First-principles data

At the r2SCAN+D4+SOC level, the (11-20) AuBa3 surface (No. 166) (6.9 Å slab) shows a surface energy of 0.44 J/m². At the vdW-DF-C09 level, an isolated sheet of InSn2SbTe5 (No. 36) (1 layer thick) (remark: doubtful: it includes the strain energy of another functional's geometry) shows a formation energy per atom of -0.09 eV per atom. At the mBEEF level, calcium incorporated on the tantalum sublattice in Ta4N5 (No. 87) (with 25% calcium) shows a density of states within about 0.4 eV of the Fermi energy of 0.219 states/eV per atom. According to DFT-HSE06, PtMgLiSb (No. 216) has a calculated band gap E_g of 0.00 eV.